1. CaPtGe2 (space group Immm): r2SCAN meta-GGA density 8.02 g/cm³, energy above competing phases -22 meV/atom, cohesive energy 4.67 eV/atom, states at Fermi level 0.29 per eV per atom
2. K₂NaTlO₃ (space group P2₁/c): r2SCAN meta-GGA density 4.49 g/cm³, energy above competing phases 1 meV/atom, cohesive energy 3.18 eV/atom
3. ordered Mg₀.₂₅Hg₀.₂₅Cd₀.₅S (space group I4̄2m): r2SCAN+rVV10 density 4.90 g/cm³, energy above competing phases 29 meV/atom, cohesive energy 3.04 eV/atom
4. Na2Ca2(CO3)3 (space group Amm2): r2SCAN+rVV10 density 2.69 g/cm³, energy above competing phases -10 meV/atom, cohesive energy 5.73 eV/atom [measured: density = 2.61 g/cm³ (shortite, 298 K, X-ray)]